First-principles data

Formula & Theory & Remark & Sample-to-sample standard deviation of the +2/0 charge-state transition level, between the ground-state sites of each charge [eV] \\
\hline
oxygen vacancy in amorphous In–Zn–O (In:Zn = 1:2) & hybrid DFT (HSE06) & a learned potential made the glass; not checked against measurements; the RPA puts such levels lower in energy; some of its traps are shallow in r2SCAN, and may ionise in a larger cell & 0.11 \\